{"compound": "intermetallic AuAg3In", "space_group": "#160", "system": "-1.5% biaxial strain parallel to (0001)", "method": "PET-OMAD-S (machine-learned potential)", "E_strained − E_unstrained [meV/atom]": 4.072, "⟨σ∥⟩ (tension positive) [GPa]": -2.456}